RPBE//rev-vdW-DF2 predicts that the reaction MoO2Cl2* + Al* → MoO2Cl* + AlCl* on Mo(111) (remark: this method puts whole depositions too far uphill) has a ΔE_rxn (species adsorbed separately) of -0.49 eV.
r2SCAN meta-GGA predicts that a free-standing 1.83 nm thick (111) film of TiN (space group Fm-3m) (15 atomic layers, both faces Ti-terminated, 300 K, current along [10-1], by projection on atomic spheres) (remark: magnetic here, unlike the bulk, perhaps spuriously) has a ballistic conductance projected onto layer 7 from the top (Ti), normalised to the total of 12.0 % and a ballistic conductance projected onto layer 8 from the top (N), normalised to the total of 1.7 %.